Crystal	Symmetry	Theory	Result
Mn-Pd-Sn compound MnPd4Sn	C2/m	DFT (r2SCAN)	Mn-projected spin moment magnitude from a calculation with spin-orbit coupling 4.15 μB
Ti-Nb-Co compound Ti2NbCo	P4/mmm	DFT (r2SCAN)	logarithmic volume derivative of the magnetic moment 1.86; hydrostatic bulk modulus 146 GPa